Calculated properties

interstitial B at the Σ9 (221)[1-10] symmetric tilt grain boundary in fluorite CoSi2 (0.79 solute atoms per nm²) was studied in r²SCAN, where its shortest B-Co distance equals 1.87 Å, its shortest B-Si distance equals 2.21 Å, its Bader charge of the B solute equals -0.54 e and its expansion normal to the boundary, relative to the clean one equals 0.08 Å.